First-principles data

According to LAK ΔSCF on r2SCAN geometries, an O atom (neighbours Ga at 1.87 Å (which has 4 O), Zn at 2.09 Å (4 O), In at 2.15 Å (5 O), In at 2.27 Å (6 O); 2.25 Å from the defect) at an O vacancy (charge +2; the missing O was bonded to 2 In, 1 Ga and 1 Zn; nearest metals In at 2.0 Å, Zn at 2.1 Å, Ga at 2.3 Å, In at 2.8 Å and In at 2.8 Å) in amorphous InGaZnO4 (cooled at 3 K/ps) (remark: not checked against measurements; a learned potential made the glass; includes a lasting rearrangement of the glass; without the cell's charged background, about 0.2 eV higher per unit of positive charge) has a core-level O 1s binding-energy shift (relative to its element's mean in the defect-free film) of 0.05 eV.